HSE06 run on (010)-oriented Co3PdNi6 surface [#11], thickness t = 5.2 Å finished: density of states within about 0.2 eV of the Fermi level = 0.191 states/eV per atom, spin polarisation near the Fermi level = 50.04 %, largest spin moment on one atom = 2.314 μB
r2SCAN run on BaNiGa3 [#107] finished: density of states within about 0.2 eV of the Fermi level = 0.542 states/eV per atom
r2SCAN run on IrRh4, (110) film, about 8 Å thick ({210} on the underlying cubic axes) finished: density of states within about 0.2 eV of the Fermi level = 1.379 states/eV per atom
r2SCAN+SOC run on (001)-oriented Hf6CuZn5 surface [#71], thickness t = 13.8 Å finished: density of states within about 0.2 eV of the Fermi level = 0.737 states/eV per atom
r2SCAN run on (110)-oriented YSc4 surface [#87], thickness t = 10.4 Å finished: density of states within about 0.2 eV of the Fermi level = 1.911 states/eV per atom
HISS run on (110)-oriented MnRh2Ga surface [#225], thickness t = 8.4 Å finished: density of states within about 0.2 eV of the Fermi level = 0.194 states/eV per atom, spin polarisation near the Fermi level = -42.89 %, largest spin moment on one atom = 4.473 μB
HSE06 run on (100)-oriented V4N3 surface [#139], thickness t = 6.1 Å finished: density of states within about 0.2 eV of the Fermi level = 0.485 states/eV per atom
PBEsol run on (100)-oriented YPdBC surface [#129], thickness t = 9.3 Å finished: density of states within about 0.2 eV of the Fermi level = 0.233 states/eV per atom
LDA run on (0001)-oriented NiCu2Sn4 surface [#166], thickness t = 8.8 Å finished: density of states within about 0.2 eV of the Fermi level = 0.675 states/eV per atom
PBEsol run on (001)-oriented MnPt6Ni5 surface [#10], thickness t = 12.9 Å finished: density of states within about 0.2 eV of the Fermi level = 1.538 states/eV per atom, spin polarisation near the Fermi level = -24.37 %, largest spin moment on one atom = 3.338 μB
PBEsol run on (100)-oriented V4Cr5 surface [#139], thickness t = 8.6 Å finished: density of states within about 0.2 eV of the Fermi level = 1.213 states/eV per atom
HSE06 run on (110)-oriented Zr5TiZn4 surface [#123], thickness t = 4.6 Å finished: density of states within about 0.2 eV of the Fermi level = 0.598 states/eV per atom
LDA run on (10-10)-oriented Mg3RhAl3Si2 surface [#189], thickness t = 17.4 Å finished: density of states within about 0.2 eV of the Fermi level = 0.341 states/eV per atom
LDA run on LiO3 [Imm2] finished: density of states within about 0.2 eV of the Fermi level = 0.189 states/eV per atom, mean Fermi velocity = 3.536 10⁵ m/s
PBEsol run on Zr2PtGa2 [#127] finished: density of states within about 0.2 eV of the Fermi level = 0.372 states/eV per atom, shear modulus (Hill average) = 79.41 GPa, Young's modulus (Hill average) = 203.3 GPa, elastic constant C11 = 232.2 GPa, elastic constant C12 = 153.9 GPa, elastic constant C13 = 98.84 GPa
r2SCAN+D3(BJ)-ATM run on Ta4Ru3Al [P4/mmm], (110) surface, 4.2 Å film finished: density of states within about 0.2 eV of the Fermi level = 0.943 states/eV per atom
PBEsol run on Ti3MoCu2 [P4/mmm] finished: density of states within about 0.2 eV of the Fermi level = 1.181 states/eV per atom
r2SCAN run on ThPt2 [I4/mmm] finished: density of states within about 0.2 eV of the Fermi level = 0.298 states/eV per atom
LDA run on (10-10)-oriented hexagonal close-packed Ba surface, thickness t = 7.5 Å finished: density of states within about 0.2 eV of the Fermi level = 2.219 states/eV per atom
HISS run on Rh2NiAl [#225] finished: density of states within about 0.2 eV of the Fermi level = 0.508 states/eV per atom, spin polarisation near the Fermi level = -77.89 %, largest spin moment on one atom = 1.355 μB
HSE06 run on (11-20)-oriented Nb3WCN3 surface [#156], thickness t = 7.3 Å finished: density of states within about 0.2 eV of the Fermi level = 0.382 states/eV per atom
LDA run on (100)-oriented Ag5Se2S surface [#44], thickness t = 6.6 Å finished: density of states within about 0.2 eV of the Fermi level = 0.428 states/eV per atom
LDA run on Ru5Rh [C2/m], (100) surface, 9.4 Å film finished: density of states within about 0.2 eV of the Fermi level = 1.246 states/eV per atom
LDA run on AgCuAu2Sn2 [Immm], (001) surface, 13.5 Å film (remark: doubtful) finished: density of states within about 0.2 eV of the Fermi level = 0.382 states/eV per atom
r2SCAN+SOC run on (010)-oriented ZrAuAl2 surface [#63], thickness t = 15.3 Å finished: density of states within about 0.2 eV of the Fermi level = 0.580 states/eV per atom
HSE06 run on Ir2CuAl4 [#166] finished: density of states within about 0.2 eV of the Fermi level = 0.197 states/eV per atom
vdW-DF3-opt1 run on (101)-oriented BaLa2O2 surface [#139], thickness t = 4.1 Å finished: density of states within about 0.2 eV of the Fermi level = 0.816 states/eV per atom
PBEsol run on SrRuAgP [P4/nmm], (100) surface, 4.0 Å film finished: density of states within about 0.2 eV of the Fermi level = 0.602 states/eV per atom
SOGGA run on Co4Ni5 [#139] finished: density of states within about 0.2 eV of the Fermi level = 1.039 states/eV per atom, spin polarisation near the Fermi level = -69.55 %, largest spin moment on one atom = 1.665 μB
HSE12s run on (100)-oriented Ta2NbMo5 surface [#139], thickness t = 11.2 Å finished: density of states within about 0.2 eV of the Fermi level = 0.634 states/eV per atom
r2SCAN run on (10-10)-oriented NiCu surface [#194], thickness t = 6.4 Å finished: density of states within about 0.2 eV of the Fermi level = 0.665 states/eV per atom, spin polarisation near the Fermi level = -49.65 %, largest spin moment on one atom = 0.762 μB
HISS run on (110)-oriented Nb3Ag2 surface [#139], thickness t = 9.5 Å finished: density of states within about 0.2 eV of the Fermi level = 0.507 states/eV per atom